Computed values

[r²SCAN] TaSnTe4, nanosheet: work function = 5.04 eV
[r²SCAN] TiSTe, nanosheet (remark: doubtful): work function = 5.06 eV
[HSEsol] CuGaSSe, nanosheet (remark: doubtful: this k-mesh is coarse for a metal): work function = 5.42 eV
[GGA-PBEsol] NbS2, sheet: work function = 5.32 eV
[LDA] GeSSe, sheet (remark: doubtful): work function = 6.00 eV
[GGA-PBE] TaSe2, nanosheet: work function = 5.38 eV
[HSE] AsTaSe4, nanosheet (remark: doubtful): work function = 5.33 eV
[optB86b-vdW] Sn2WCrS8, nanosheet, strained +1.5% along both in-plane axes (remark: doubtful): work function = 3.95 eV
[GGA-PBE] HfTiMoS6, nanosheet (remark: doubtful): work function = 5.65 eV
[GGA-PBEsol] HfSTe, nanosheet: work function = 4.68 eV
[LDA+SOC] TiSnSe4, nanosheet, strained +1% along both in-plane axes: work function = 6.02 eV
[GGA-PBE] V2SbPSe6, nanosheet (remark: doubtful): work function = 4.99 eV
[r²SCAN] VS2, nanosheet: work function = 5.51 eV
[GGA-PBEsol] LaYTe6, nanosheet, strained +1.5% along both in-plane axes: work function = 5.07 eV
[r²SCAN] TiTe2, nanosheet: work function = 4.86 eV
[r²SCAN] MoReSe4, nanosheet: work function = 4.47 eV